DFT results

rhombohedral NaYTl2Cl6(10-10) surface (R-3, #148) (8.7 Å thick layer) was studied in rVV10, where its electron affinity (EA) equals 2.96 eV. A rhenium dopant on a manganese site (ReMn) in tetragonal MnFeSn4 (I422, #97) (on 1 of 4 sublattice sites) was studied in DFT (r2SCAN), where its electronic density of states near the Fermi level (within about 0.4 eV) equals 0.480 states/eV per atom, its spin polarization around the Fermi energy equals -18.01 %, its M_tot per cell equals 18.02 μB and its maximum local spin moment equals 3.562 μB. Within DFT (LDA), orthorhombic NbRh5 (Cmmm, #65) (remark: doubtful: it includes the strain energy of another functional's geometry) is found to have a formation energy from the elements of -0.34 eV/atom. Within DFT (PBEsol), a neutral iron-site vacancy (VFe) (site 4 of 4) in rhombohedral Fe7Ni (R-3m, #166) (supercell size: 32 atoms, chemical potential limit: Fe-rich) is found to have a formation enthalpy of 2.19 eV. Sb substituting for Te (site 4 of 5) in Sc2Ge2Te5 (R3m) (1 in 20) was studied in r²SCAN-L, where its electronic density of states near the Fermi level (within about 0.4 eV) equals 0.204 states/eV per atom. Within hybrid DFT (HSE06), orthorhombic CaPtAl(010) surface (Pbcm, #57) (11.3 Å thick layer) is found to have a workfunction of 3.35 eV. A neutral manganese-site vacancy (VMn) in hexagonal BaMnCO3F2 (P63/m, #176) (48-atom supercell) was studied in hybrid DFT (HSE06), where its calculated HOMO-LUMO gap equals 0.076 eV, its M_tot per cell equals 23 μB and its maximum local spin moment equals 4.316 μB. Within BEEF-vdW, a thin (10-10)-oriented layer of Mn3Sn (thickness ≈ 9 Å) is found to have a net magnetization of 1.25 μB/atom. A neutral Mn vacancy in MnAl5 (P-62m) (36-atom cell, Mn-rich) was studied in r²SCAN+rVV10 (remark: doubtful: the cells may be in different spin or electronic states, so their differences needn't come from the stated change), where its formation enthalpy equals 1.81 eV. trigonal Ti3TaIn2C2(11-20) surface (P3m1, #156) (4.7 Å thick layer) was studied in DFT (PBEsol), where its workfunction equals 3.88 eV. The (110) surface of AgCu9 (Pmmm) (6.3 Å film) was studied in DFT (r2SCAN), where its surface energy equals 1.42 J/m². Within DFT (PBEsol), tetragonal Sr4CaS5(100) surface (I4/mmm, #139) (8.4 Å thick layer) is found to have a surface energy of 0.87 J/m². Within DFT (LDA), a lead dopant on a bismuth site (PbBi) in rhombohedral Pt2BiSe3 (R-3m, #166) (on 1 of 4 sublattice sites) (remark: doubtful: it includes the strain energy of another functional's geometry) is found to have a ΔE_sub of -0.28 eV. Within BEEF-vdW, a tantalum dopant on a titanium site (TaTi) (next to 4 Cu and 4 Ru) in orthorhombic Ti4Ru3Cu (Pmmm, #47) (on 1 of 16 sublattice sites) is found to have an electronic density of states near the Fermi level (within about 0.4 eV) of 0.601 states/eV per atom. A neutral aluminum-site vacancy (VAl) (site 2 of 2) in tetragonal In2Al3Sb5 (I-4m2, #119) (pure-element reservoirs, 30-atom supercell) was studied in BEEF-vdW (remark: doubtful: it includes the strain energy of another functional's geometry), where its formation enthalpy equals 1.97 eV. monoclinic Cs3IrF6 (C2/m, #12) was studied in hybrid DFT (HSE06), where its formation energy from the elements equals -2.41 eV/atom.